According to optPBE-vdW, a thin film exposing the (11-20) face of AgPt2 (parent-cubic {110} orientation, thickness of about 12 Å, with replacement of the outermost silver by copper) has a vacuum work function of 5.25 eV.
At the hybrid DFT (HSE06) level, O substituting for N in CaNiCN (P4/nmm) (1 in 8) shows an electronic density of states near the Fermi level (within about 0.4 eV) of 0.201 states/eV per atom.
According to DFT (PBEsol), Co substituting for Pd (site 5 of 5) in MnPd12Au3 (P4/mmm) (1 in 24) (remark: doubtful) has a total spin magnetic moment of the cell of 13.06 μB.
At the LAK level, rhombohedral SnCd2Pb2Se5 (R-3m, #166) shows a directional harmonic mean hole mass ⟨1/m_h*⟩⁻¹ of 0.568 mₑ.
According to SevenNet-l3i5+D3(BJ) (machine-learned potential), the point defect As_Al[0] in tetragonal AlIn3As4 (I-42m, #121) (vs. pure elements, 40 atoms/cell) has a defect formation energy of 1.73 eV.
At the WC level, tetragonal Ni3La4Sb8 (P-4m2, #115) shows an electronic density of states near the Fermi level (within about 0.4 eV) of 0.580 states/eV per atom.
At the PET-OMat-S (machine-learned potential) level, the point defect Mg_Ga[0] in hexagonal GaPdMg (P-6m2, #187) (vs. pure elements, 36 atoms/cell) shows a defect formation energy of 0.42 eV.
At the hybrid DFT (HSE06) level, the point defect H_i[0] in monoclinic RuNb2Si2 (C2/m, #12) (vs. pure elements, 30 atoms/cell) (remark: doubtful: it includes the strain energy of another functional's geometry) shows a defect formation energy of -0.20 eV.
According to hybrid DFT (HSE06), the point defect V_Se[0] in a sheet of GaNi5Se2 (vs. pure elements, 32 atoms/cell) (remark: doubtful: it includes the strain energy of another functional's geometry) has a defect formation energy of 2.83 eV.
According to r2SCAN+rVV10, cubic AlScYMg (F-43m, #216) has an electronic density of states near the Fermi level (within about 0.2 eV) of 0.587 states/eV per atom and an average Fermi velocity of 3.631 10⁵ m/s.
At the HSEsol level, the point defect Ge_Al (site 2 of 3) in tetragonal Al6CuRu7 (P4/mmm, #123) (with 8.33% germanium) shows an electronic density of states near the Fermi level (within about 0.4 eV) of 0.644 states/eV per atom.
According to DFT (PBEsol), the point defect Si_Sb in hexagonal InPd2Sb (P-6m2, #187) (sublattice concentration 1/8) has an electronic density of states near the Fermi level (within about 0.4 eV) of 0.465 states/eV per atom.